amorphous gallium-zinc oxide (5:1 Ga:Zn), O atom (neighbours Ga at 1.80 Å (which has 4 O), Ga at 1.82 Å (5 O), Zn at 2.09 Å (5 O); 3.04 Å from the defect) at an O vacancy (charge +2; the missing O was bonded to 3 Ga; nearest metals Ga at 2.6 Å, Ga at 2.7 Å, Ga at 2.8 Å, Ga at 3.0 Å and Ga at 3.4 Å), 1 eV broadening, energy scale calibrated to ZnO's measured peak; LAK with a full core hole on r²SCAN geometries (remark: not checked against measurements; a learned potential made the glass); O K-edge XANES peak height (absolute cross section, peak 1 of 2) 0.98 Mb; O K-edge absorption cross section at the 2nd of 2 peaks 0.82 Mb
Mo (molybdenum) [Im-3m], ordered substitutional alloy with La occupying 1/16 of the Mo sites, neutral Mo15La cell of symmetry Pm-3m, in tension along [100], other stresses relaxed; RPBE; true stress at 1% tensile strain 3.16 GPa; true stress at 2.5% tensile strain 7.55 GPa; true stress at 5% tensile strain 13.8 GPa; true stress at 7.5% tensile strain 18.4 GPa; true stress at 8.8% tensile strain 19.6 GPa; true stress at 10% tensile strain 20.1 GPa
the reaction 3/2 [Cu(Me-amd)]2(g) + 3 [Al(CH3)2Cl]2(g) → Cu3Al(s) + 3 Al(Me-amd)Cl2(g) + 2 Al(CH3)3(g) + 6 CH3(g), Me-amd: N,N'-dimethylacetamidinate; ωB97M-V with measured sublimation enthalpies and rev-vdW-DF2's formation energy of the solid (remark: this method missed its lab check); reaction enthalpy at 298 K 7.84 eV
reaction CoCp(CO)2* → Co(cyclo[CCHCHCHCH])(CO)2* + H* on Si-terminated CoSi2(111) precovered with 6.1 I per nm², 1.49 nm² cell; harmonic transition-state theory on rev-vdW-DF2 (remark: this method missed its lab check on clean surfaces' barriers; the layer rearranges into a higher form than its reference, and a lower one may exist; the search may have missed a lower arrangement of the layer; may be too fast, as any rise to the separated fragments isn't counted); log10 of the forward rate coefficient in s⁻¹ at 200 °C -7.2; log10 of the forward rate coefficient in s⁻¹ at 300 °C -3.9; log10 of the forward rate coefficient in s⁻¹ at 400 °C -1.6; decadic logarithm of the reactive sticking coefficient at 300 °C in the absence of blocking by the layer -16.7
the reaction SiH2Cl2* → SiHCl2* + H* on Si-terminated NbSi2(10-12) precovered with 3.9 N(CH3)2 per nm², 1.53 nm² cell; optB88-vdW//rev-vdW-DF2 (remark: the same calculation in rev-vdW-DF2 missed its lab check on clean surfaces' barriers; an adsorbed state may be short-lived; it may split as it lands; the surface itself rearranges; the layer rearranges into a higher form than its reference, and a lower one may exist; getting through the layer probably has a higher barrier); barrier height from the adsorbed reactant to the transition state 0.32 eV
complex of one oxygen vacancy and 2 hydrogen atoms near the a-Al2O3/a-SiO2 interface, 1.2 Å into the amorphous Al2O3 from interface 1; DFT (r2SCAN) (remark: one site in one model; includes a wider rearrangement of the stack; an unsure charge correction; a lower structure may be missing; the passivant doesn't stay bonded at the defect; not checked against measurements); binding energy (positive if bound) relative to 2 separate atoms of interstitial H 2.1 Å into the amorphous Al2O3, Fermi level at the VBM of amorphous Al2O3 -0.08 eV
In-Ga-Zn oxide (amorphous, 1:2:1 metal atomic ratio), O atom (bonded to 2 Ga and 1 Zn; 3.17 Å from the defect) at an O vacancy holding two H (charge +2; as one H on metal and a hydroxyl; the missing O was bonded to 1 In, 1 Ga and 1 Zn; nearest metals Zn at 1.9 Å, Ga at 2.1 Å, In at 2.9 Å, Ga at 3.3 Å and Ga at 3.3 Å); DFT (r2SCAN) (remark: such values missed their lab check; a learned potential made the glass); ¹⁷O NMR quadrupolar coupling parameter C_Q 5.11 MHz; η (EFG) 0.05
In-Ga-Zn oxide (amorphous, 1:4:1 metal atomic ratio), Ga atom (bonded to 4 O; 2.63 Å from the defect) at an O vacancy (charge 0; the missing O was bonded to 2 Ga and 1 Zn; nearest metals Ga at 1.6 Å, Zn at 1.7 Å, Ga at 2.2 Å, Ga at 2.6 Å and In at 3.3 Å); HSE06 on r²SCAN geometries (remark: such values missed their lab check; a learned potential made the glass); ⁷¹Ga QCC (C_Q) -18.3 MHz
TS(SiH2I2 + Si2Cl6 → SiH2ISiCl3 + SiCl3I, gas-phase silylation), singlet path; ωB97X-D3(BJ); Si-I distance (breaking bond) 2.55 Å; order of the breaking silicon-iodine bond from Mayer analysis 0.79; breaking Si-Si bond distance 3.26 Å; Mayer bond order for the silicon–silicon bond being cleaved 0.24; r_Si–Si (bond being formed) 3.12 Å; Si-Si Mayer bond order (forming bond) 0.28
wurtzite ZnO [P63mc], Tc on Zn's site, charge +3, spin 1, about C3v symmetry, nucleus: O with 3 Zn at 1.97 Å and 1 Tc at 2.11 Å, 2.11 Å from the atom with the most spin; hybrid DFT (HSE06); principal component of A(¹⁷O) with the smallest absolute value 1.91 MHz; oxygen-17 hyperfine interaction tensor eigenvalue with the middle absolute value 1.91 MHz; principal component of A(¹⁷O) with the largest absolute value 5.56 MHz; core-polarisation term of the isotropic ¹⁷O HFCC -0.28 MHz
amorphous indium-gallium oxide (1:5 In:Ga), O atom (of a hydroxyl; neighbours Ga at 1.88 Å (which has 5 O), Ga at 1.95 Å (4 O); H at 0.993 Å; 0.99 Å from the defect) at an O vacancy with two H 4.0 and 5.8 Å away (charge +2; as one H on metal and a hydroxyl; the missing O was bonded to 3 Ga; the metals nearest to the vacant site are Ga at 2.1 Å, Ga at 2.2 Å, Ga at 2.6 Å, Ga at 2.8 Å and Ga at 3.0 Å); LAK ΔSCF on r²SCAN geometries (remark: a learned potential made the glass; includes a lasting rearrangement of the glass; without the cell's charged background, about 0.2 eV higher per unit of positive charge); XPS chemical shift ΔEb of the O 1s level relative to its mean in the defect-free film 1.05 eV
RhSi [Pnma], Co migration by the vacancy mechanism, on Rh's site, paired with a vacancy of Rh, axes b < a < c; DFT (r2SCAN) (remark: not checked against measurements; an upper bound; activation energies built on it missed their lab check); migration energy along [010] 2.72 eV; upper bound on the migration barrier within the (001) plane 3.17 eV; Em (3D), upper bound 3.41 eV; highest transition-state energy among the impurity hops, referenced to the ground-state impurity–vacancy complex 2.68 eV